First-principles data

Compound  Space group  System  Method  Remark  Electron affinity [eV]
Pd2GeO6  -  two-dimensional (2D) nanosheet  rMGGAC  -  6.30
rhombohedral AlCl3  R-3  two-dimensional (2D) nanosheet, 4L  r²SCAN+rVV10  -  2.17
rhombohedral Ta2WMoO11  R3m  two-dimensional (2D) nanosheet, 2L  HISS  doubtful  5.93
YI3  -  neutral I vacancy (2-fold site) in a sheet, 32-atom cell  HSE06  doubtful  3.50
ZrBrCl  P21/m  sheet, 1 layer  rVV10  -  4.13
monoclinic InGa2TeSe2  Cm  two-dimensional (2D) nanosheet, 2L  PBEsol+D3(BJ)  doubtful  4.11
orthorhombic Ag3PSe4(1 0 0) surface  Pmn2_1  15.7 Å thin film  HSE06  -  3.98
monoclinic Sn3Pt2S10  C2/m  two-dimensional (2D) nanosheet, 2L  rVV10  -  5.13
Sr2PdO4  Pbam  (010) surface, 9.8 Å film  HISS+SOC  -  2.44
LaLuO3  P3m1  (11-20) surface, 3.7 Å film  AM05  -  0.90
orthorhombic Mg2Cd3Se2Te3(0 1 0) surface  Imm2  8.9 Å thin film  LDA  -  4.10
SrCuBiS3  P21/m  (010) surface, 7.9 Å film  PBEsol  -  3.44